First-principles data

[rev-vdW-DF2] Zr3Au3Cu2 (P-62m): mean density of states in a window of roughly ±0.4 eV centred on EF = 0.904 states/eV per atom